First-principles data

Crystal; Symmetry; System; Method; Lowest ω_opt(Γ) (< 0 if imaginary) [cm-1]
PbCl2; -; sheet, +3% biaxial strain in its plane; PET-OMat-S (machine-learned potential); 56.48
Cd₃Zn₃STe₅; #8; -; PET-OMAD-S (machine-learned potential); 28.12
tin dioxide; -; 2D form; DFT (r2SCAN); 419.9
barium scandium tin oxide BaSc₂SnO₆; #155; -; PET-OMat-S (machine-learned potential); -165.2
SnGe₄Si; #156; -2.25% (112̄0) biaxial strain; DFT (r2SCAN); 45.25
Li2CdSiSe4; I-4; -; PET-MAD-S 1.6 (machine-learned potential); 60.26
Ti3NbSi4; Pmmm; -; PET-OMAD-S (machine-learned potential); -31.77
LiZn₃SbO₆; #167; -; MACE-MPA-0 (machine-learned potential); 59.31